[r2SCAN+rVV10] shorted parallel-plate capacitor made of (0001)-oriented WZ Ga0.67Sc0.33N and (111)-oriented, niobium-terminated NbN electrodes, idealized single-domain stack with sharp interfaces, film of 8 cation planes with minority cations ordered in zigzag chains, its in-plane lattice imposed on NbN (NaCl prototype) (remark: the same calculation in HSE06 missed its lab check; the electrode is strained by up to 6.2%): electron injection barrier at the electrode from which the polarization points away = 1.16 eV, electron injection barrier at the electrode to which the polarization points = 1.02 eV, Φp (P pointing away from the interface) = 2.34 eV, Schottky barrier for holes ΦBp (P toward the contact) = 2.47 eV
[PW6B95-D3(BJ)//ωB97X-D3(BJ)] the reactant complex of the gas-phase ligand exchange SiH3N(CH3)2 + Al(C2H5)3 → SiH2(CH2CH3)(N(CH3)2) + AlH(C2H5)2, singlet (remark: not checked against measurements): enthalpy relative to the separated reactants at 298 K = -90.9 kJ mol⁻¹
[PBEsol] α-cristobalite SiO2(101) with 4.9 single silanols per nm², band of the torsion of OH bonded to Si (one mode per cell) at the reacting site after the step O-H* + HfCl4 → O-HfCl3* + HCl, 1.6 nm² cell (remark: not checked against measurements; the product may have lower forms): surface-normal component of the infrared intensity per cell = 4.5 km/mol
[a collision-limit estimate on PBE0-D3(BJ)] gas-phase reaction Pt(dmap)2 → Pt(dmap) + dmap, dmap: 1-dimethylamino-2-propoxo (remark: not checked against measurements): upper-limit estimate of log10(k∞ / s⁻¹) at T = 200 °C = -31.4, upper-limit estimate of log10(k∞ / s⁻¹) at T = 300 °C = -21.9, upper-limit estimate of log10(k∞ / s⁻¹) at T = 400 °C = -15.2
[r2SCAN-D4//ωB97X-D3(BJ)] gas-phase ion-pair formation e⁻ + Ga(allyl) → Ga⁺ + allyl⁻ + e⁻ (remark: not checked against measurements): 0 K thermochemical threshold energy = 8.01 eV
[transition-state theory on r2SCAN+rVV10] bare W(110) slab, reaction HfCp2Me2 → Hf(C5H5)2Me* + Me* (HfCp2Me2 = bis(cyclopentadienyl)dimethylhafnium) at a full inhibitor layer of bis(dimethylamino)dimethylsilane (bound by SiMe2(NMe2)2 → SiC4H12N* + C2H6N*; 1.3 per nm²), 1.48 nm² periodic slab, gas held at 10 Pa (remark: not checked against measurements; an unconfirmed saddle; the inhibitors move aside, over an unknown barrier; the product can fall back, so it assumes a further step that takes 1 s; with estimated vibrations): log10 of the net turnover frequency in s⁻¹ at 150 °C, neglecting competing reactions = -24.4, log10 of the net turnover frequency in s⁻¹ at 250 °C, neglecting competing reactions = -22.9, log10 of the net turnover frequency in s⁻¹ at 350 °C, neglecting competing reactions = -21.8
[B2GP-PLYP-D3(BJ)//ωB97X-D3(BJ)] process e⁻ + Y(SiH3)3 → Y(SiH3)2 + SiH3⁻ (dissociative attachment, gas phase) (remark: not checked against measurements): 0 K thermochemical threshold energy = 1.11 eV
[transition-state theory on optB88-vdW//r2SCAN+rVV10] clean TiN(100), reaction RuO4 → RuO3* + O* at a full inhibitor layer of CF3COOH (bound by CF3COOH → C2O2F3* + ½ H2; 5.6 per nm²), 1.78 nm² periodic slab, gas held at 10 Pa (remark: not checked against measurements; from a constrained structure, not a true saddle; its electronic state is in doubt; other bonds change too; the inhibitors move aside, over an unknown barrier; the product can fall back, so it assumes a further step that takes 1 s; the top may be a constrained point on the way into the layer; with estimated vibrations): log10 of the net turnover frequency in s⁻¹ at 150 °C, neglecting competing reactions = -22.6, log10 of the net turnover frequency in s⁻¹ at 250 °C, neglecting competing reactions = -18.3, log10 of the net turnover frequency in s⁻¹ at 350 °C, neglecting competing reactions = -16.7
[r2SCAN] amorphous gallium-zinc oxide (1:1 Ga:Zn), H atom (neighbours Zn at 1.69 Å (which has 3 O), Ga at 1.73 Å (4 O); nearest O at 2.51 and 2.53 Å) at an O vacancy holding two H (charge 0; as two H on metals; the missing O was bonded to 2 Ga and 1 Zn; nearest metals Ga at 1.8 Å, Zn at 1.9 Å, Ga at 2.2 Å, Zn at 3.2 Å and Ga at 3.2 Å) (remark: such values missed their lab check, which had only other elements; a learned potential made the glass): quadrupolar coupling C_Q(²H) = 0.081 MHz, asymmetry parameter η of the electric field gradient tensor = 0.04
[HSE06 on r2SCAN+rVV10 geometries] (110)-cut slab of B1-GaN (Fm-3m) with 5 cationic layers and vacuum on both sides, bare surfaces (remark: not checked against measurements): energy of the crystal that it was cut from relative to the bulk wurtzite (P63mc) phase = 967.8 meV per cation
[r2SCAN+rVV10] aluminum (111) surface, bare before adsorption, with 1.2 × 10¹⁴ I atoms/cm² adsorbed, reaction I(g) → I(surface), A = 0.83 nm² per surface cell (remark: this method missed its lab check): mean ΔE_rxn from zero up to this coverage = -2.50 eV
[transition-state theory on r2SCAN+rVV10 (no better than guessing on published processes)] bare Ru(0001) vs. methylated amorphous SiO2 standing in for SiOCH, σ(Si-CH3) = 2.8 nm⁻², σ(OH) = 1.4 nm⁻², initial uptake of (benzene)(1,3-cyclohexadiene)ruthenium with no inhibitor, precursor pressure at the surface 10 Pa (remark: this method missed its lab check on sticking probabilities; first steps on ideal surfaces, not a film's selectivity; one patch of a glass that a learned potential made; the limits are for a further step that takes 1 s or no time; the slab may have a lower form; this approach missed its lab check on selectivity; uptake on Ru(0001) may be too high; uptake on SiOCH may be too low): lower limit of log10 r_uptake(Ru(0001)) − log10 r_uptake(SiOCH) at 150 °C = 9.9, lower limit of log10 r_uptake(Ru(0001)) − log10 r_uptake(SiOCH) at 250 °C = 9.2, lower limit of log10 r_uptake(Ru(0001)) − log10 r_uptake(SiOCH) at 350 °C = 8.8, upper bound of log_10(r_Ru(0001)/r_SiOCH), r = uptake rate, at 150 °C = 12.4, upper bound of log_10(r_Ru(0001)/r_SiOCH), r = uptake rate, at 250 °C = 13.8, upper bound of log_10(r_Ru(0001)/r_SiOCH), r = uptake rate, at 350 °C = 14.7
[LDA] Mn-doped tetragonal (P42/nmc) ZrO2 with Mn on 3.12% of cation sites and compensating vacancies on 1.56% of O sites, zero external stress, random alloy modelled by one Zr31MnO63 SQS (remark: the same calculation in r2SCAN+rVV10 missed its lab check): energy relative to the polar orthorhombic Pca2_1 phase = 0.9 meV per formula unit
[r2SCAN] Ca-substituted polar orthorhombic HfO2 with Ca on 3.12% of cation sites and 1.56% of the O sites vacant to compensate it, (111) epitaxial film, biaxial strain of -2%, alloy modelled by one Hf31CaO63 SQS, spatially uniform switching by oxygen transit through the metal planes, via Pbcm (remark: not checked against measurements): ΔEsw (switching barrier) = 162.4 meV per formula unit, energy of the switched state relative to the initial state, with the dopant sites unchanged = 0.7 meV per formula unit, spontaneous polarization Ps (half the switched charge along c) = 66.2 μC cm⁻²
[PBEsol (partly with r2SCAN force constants) + T-matrix and Boltzmann transport] zinc-blende Ge0.5Si0.5, B replacing Si (B_Si), ordered model, q = -1, n_def = 1×10²⁰ cm⁻³, without phonon-carrier scattering (remark: the same calculation in r2SCAN missed its lab check on dopants that give free carriers; the real, disordered material conducts heat much less well): mean phonon scattering rate at 0.5 THz due solely to defect-induced IFC changes = 0.00076 ns⁻¹, mean phonon scattering rate at 1 THz due solely to defect-induced IFC changes = 0.017 ns⁻¹, mean phonon scattering rate at 1.5 THz due solely to defect-induced IFC changes = 0.13 ns⁻¹, mean phonon scattering rate at 2 THz due solely to defect-induced IFC changes = 1.2 ns⁻¹, mean phonon scattering rate at 3 THz due solely to defect-induced IFC changes = 32 ns⁻¹, mean phonon scattering rate at 4 THz due solely to defect-induced IFC changes = 46 ns⁻¹
[LAK on r2SCAN geometries] F-43m GaAs host with tellurium incorporated at 3.12% of the arsenic lattice positions (6.9×10²⁰ cm⁻³), periodic dopants in charge state q = 0, undoped lattice parameters from r2SCAN, w/o SOC (remark: not checked against measurements): ΔE_VBM (doped minus undoped, host cores aligned) = -0.051 eV, fraction of spectral weight preserved at the valence band edge = 100 %, tellurium character of the valence band edge = 2.8 %, doping-induced conduction band edge shift (aligned at the host cores) = -0.034 eV, spectral weight PKm(k) of the conduction band edge state = 96 %, Te contribution to the conduction band minimum = 0.6 %
[transition-state theory on rev-vdW-DF2//r2SCAN+rVV10] bare Ru(0001), tetraisopropoxohafnium adsorbed on a full inhibitor layer of butanethiol (bound by BuSH → C4H9S* + ½ H2; 5.7 per nm²), 1.57 nm² cell (remark: not checked against measurements; with estimated vibrations): log10 k_des (k_des in s⁻¹) for desorption of the intact molecule at 150 °C = 12.6
[PBEsol on r2SCAN geometries] Sb at an W site in a-WN, unweighted average over sites (remark: not checked against measurements; a learned potential made the glass; only 2 sites gave a value; sites were chosen for an easy hop of the host's atom): vacancy exchange barrier with a neighboring W vacancy = 0.38 eV
[rev-vdW-DF2] reaction Pt(MeCp)(CH3)* → Pt(MeCp)* + CH3* on Si-terminated PtSi(011) (axes b < a < c) (remark: this method puts whole depositions too far uphill): energy change of the surface reaction, each species adsorbed on its own = -1.20 eV
[PBEsol on rescaled r2SCAN geometries (VASP)] GaP in F-43m, Cd on Ga's site at the antiphase boundary on (110), after sliding sideways from the ideal structure, charge -1, relative to its site in the bulk (remark: not checked against measurements; the reference site may not be converged): segregation energy at a site with 3 phosphorus and 1 gallium neighbours, 0.9 Å from the fault centre = 0.179 eV, site energy at 2.9 Å from the fault center with 4 P neighbors = -0.151 eV
[HSE06] Os on W's site in free-standing monolayer 2H-WS2 (remark: such sites, shapes and spins missed their lab check): net magnetic moment from spin at q = +2 = 0.0 Bohr magnetons, distance from Os to the nearest S atom, charge state q = +2 = 2.37 angstrom, Os Bader charge, charge state +2 = 0.58 e, net magnetic moment from spin at q = +1 = 1 Bohr magnetons, distance from Os to the nearest S atom, charge state q = +1 = 2.34 angstrom, Os Bader charge, charge state +1 = 0.61 e
[r2SCAN on r2SCAN+rVV10 geometries] fluorosilicate glass (SiOF) with 7 atomic percent fluorine (model composition Si36F8O68), one HCl molecule, at the bottleneck of one simulation cell, centered 2.53 Å from the nearest atom of the unperturbed glass, shortest guest–host contact H···F 1.75 Å (remark: not checked against measurements; the glass is a bond-switching model): percolation barrier for permeation through the glass, measured from the free gas = 0.50 eV, percolation barrier for diffusion through the glass, measured from the deepest site = 0.67 eV
[CCSD(T)//ωB97X-D3(BJ)] gas-phase electron-impact dissociative ionization TeH(NCO) + e⁻ → NCO⁺ + TeH + 2e⁻ (remark: not checked against measurements): 0 K thermochemical threshold energy = 14.10 eV
[HSE06] 4H-CSi in #186, N–O defect pair (N_i–O_i), 4H polytype, charge 0, spin 1/2, about Cs symmetry, nucleus: Si with 1 N at 1.72 Å and 3 C at 1.84 to 1.88 Å, 1.72 Å from the atom with the most spin (remark: this charge is never the stable one): spin-up minus spin-down electron count in the atom's Voronoi cell = 0.000 electrons, s contribution to the site's PAW-sphere spin magnetisation = -0.002 electrons, spin-up minus spin-down p occupation in the atom's PAW sphere = -0.005 electrons, d contribution to the site's PAW-sphere spin magnetisation = 0.005 electrons